DFT results

Task: estimate the r2SCAN+rVV10 result for Bi₂Gd₂Cs₂S [I4/mmm, tetragonal].
Answer: 5d-projected local density of states at the Fermi level per eV per gadolinium atom 0.13, 4f-projected local density of states at the Fermi level per eV per gadolinium atom 0.004, 6s-projected local density of states at the Fermi level per eV per bismuth atom 0.006, 6p-projected local density of states at the Fermi level per eV per bismuth atom 0.59 and 3p-projected local density of states at the Fermi level per eV per sulfur atom 0.045